compound  case  theory  calculated E_gap [eV]
ordered Sc0.5In0.5N  film with its surfaces parallel to the (010) planes, with a thickness of about 9 Å  DFT-HSE06  2.4